Calculated properties

* Sn2Si3C4Ge (space group R3m): MACE-MPA-0 (machine-learned potential) minimum optical phonon frequency ω_min at the Γ point (imaginary modes negative) 58.78 cm-1
* cubic CaF2, neutral copper in an interstitial position, periodic cell with 24 atoms: optB86b-vdW cell spin magnetic moment 1 μB, largest local magnetic moment (spin contribution) 0.343 μB
* Ga4AlAs5(100) (space group I-4, No. 82), 9.0 Å thick film: PET-OMat-S+D3(BJ) (machine-learned potential) surface energy γ 1.06 J m-2
* Ba2ZrSnO6 (space group Fm-3m, No. 225): rigid-ion Morse (force field) bulk modulus K 166 GPa
* Sc2InGaO6 (space group R3, No. 146), tin-for-gallium substitution, on 1 of 4 sublattice sites: DFT (PBEsol) lattice parameter a 5.334 Å, cell parameter along the c axis 14.26 Å, average nearest-neighbor distance at the 6-coordinate dopant site 2.136 Å, relative change in volume per atom 2.534 %
* B2 CeTe(110), 8.0 Å thick film: DFT-LDA electron work function 3.10 eV
* C11b NbSi2(001), 16.4 Å thick film: DFT (r2SCAN) electronic density of states near the Fermi level (within about 0.2 eV) 0.303 states/eV per atom
* BaTl2(11-20) (space group P6_3/mmc, No. 194), 7.9 Å thick film: DFT (PBEsol) average nearest-neighbour interatomic distance 3.306 Å, distance between the top and bottom atomic planes of the slab 5.521 Å, shortest interatomic contact 3.142 Å